- Ca<sub>5</sub>YZn<sub>6</sub> [Cmmm]: r²SCAN Y 4d orbital occupancy per atom 2.9, occupied Y 4d band center relative to the Fermi level -1.54 eV, Zn 3d orbital occupancy per atom 10, occupied Zn 3d band center relative to the Fermi level -7.17 eV